Computed values

compound, space group, functional, result
ZnBeTe2, Pmc21, r2SCAN+rVV10, mean phonon frequency (Zn) 147 cm-1; mean phonon frequency (Be) 421 cm-1; mean phonon frequency (Te) 118 cm-1
FeCo3, P4/mmm, r²SCAN, mean phonon frequency (Fe) 236 cm-1; mean phonon frequency (Co) 213 cm-1
trigonal KLiO4S, -, r²SCAN, mean phonon frequency (K) 117 cm-1; mean phonon frequency (Li) 429 cm-1; mean phonon frequency (S) 685 cm-1; mean phonon frequency (O) 491 cm-1
MgO5Sn2, "Cmcm, #63", r²SCAN, mean phonon frequency (Mg) 317 cm-1; mean phonon frequency (Sn) 213 cm-1; mean phonon frequency (O) 453 cm-1
beta-CuI, "P-3m1, #164", r2SCAN+rVV10, mean phonon frequency (Cu) 97 cm-1; mean phonon frequency (I) 94 cm-1
DyFMoO4, "P21/c, #14", r²SCAN, mean phonon frequency (Dy) 135 cm-1; mean phonon frequency (Mo) 299 cm-1; mean phonon frequency (O) 449 cm-1; mean phonon frequency (F) 287 cm-1
C11b Al2Fe, -, r²SCAN, mean phonon frequency 292 cm-1; Debye temperature of the mean phonon frequency 560 K; widest phonon gap 0 cm-1; zero point energy 54.3 meV/atom; isochoric specific heat at 298 K 0.573 J/(g K)
F8K2Ni3, "C2/m, #12", r2SCAN+U, mean phonon frequency (K) 143 cm-1; mean phonon frequency (Ni) 230 cm-1; mean phonon frequency (F) 292 cm-1
pseudocubic Si3P4, P-43m, r²SCAN, mean phonon frequency (Si) 343 cm-1; mean phonon frequency (P) 293 cm-1
Hg2MgS3, "Imm2, #44", r2SCAN+rVV10, mean phonon frequency (Mg) 258 cm-1; mean phonon frequency (Hg) 55 cm-1; mean phonon frequency (S) 241 cm-1
Sr2CuZn2P3, P63/mmc, r²SCAN, mean phonon frequency (Sr) 123 cm-1; mean phonon frequency (Cu) 142 cm-1; mean phonon frequency (Zn) 133 cm-1; mean phonon frequency (P) 254 cm-1
AlC2Cr2Ti, "P63/mmc, #194", r²SCAN, mean phonon frequency (Ti) 319 cm-1; mean phonon frequency (Cr) 265 cm-1; mean phonon frequency (Al) 256 cm-1; mean phonon frequency (C) 617 cm-1
HfS2, R-3m, r2SCAN+rVV10, mean phonon frequency (Hf) 112 cm-1; mean phonon frequency (S) 265 cm-1
GeO3Sn, "R-3, #148", r2SCAN+rVV10, mean phonon frequency (Sn) 138 cm-1; mean phonon frequency (Ge) 289 cm-1; mean phonon frequency (O) 483 cm-1
luzonite-type In0.75Ga0.25As, "P-43m, #215", r2SCAN+rVV10, mean phonon frequency 155 cm-1; Debye temperature of the mean phonon frequency 297 K; widest phonon gap 0 cm-1; zero point energy 28.8 meV/atom; isochoric specific heat at 298 K 0.264 J/(g K)
Ge2Ni7Zn6, "Fd-3m, #227", r²SCAN, mean phonon frequency (Ni) 174 cm-1; mean phonon frequency (Zn) 176 cm-1; mean phonon frequency (Ge) 159 cm-1